The (001) surface of Ba(SCN)2 in C2/c was studied in r²SCAN, where its specific surface energy equals 0.20 J/m2.
The (11-20) surface of trigonal Ti$_3$MoAl$_2$ in P-3m1 was studied in r²SCAN, where its specific surface energy equals 2.31 J/m2.
The (100) surface of cubic TiMnFe$_4$ in F-43m was studied in r²SCAN, where its specific surface energy equals 2.37 J/m2.
Within r²SCAN, the (110) surface of tetragonal Pr$_2$InGe$_2$ in P4/mbm is found to have a specific surface energy of 0.91 J/m2.
The (112) surface of tetragonal BaLa$_2$ZnS$_5$ in I4/mcm was studied in r2SCAN+rVV10, where its specific surface energy equals 0.79 J/m2.
The (011) surface of monoclinic BiZrO$_4$ in P2/c was studied in r²SCAN (remark: may be polar), where its specific surface energy equals 0.85 J/m2.
The (310) surface of cubic Nb$_3$Al$_2$C in P4$_1$32 was studied in r²SCAN, where its specific surface energy equals 2.57 J/m2.
Within r²SCAN, the (10-11) surface of rhombohedral Ta$_6$Ni$_7$ in R-3m is found to have a specific surface energy of 2.81 J/m2.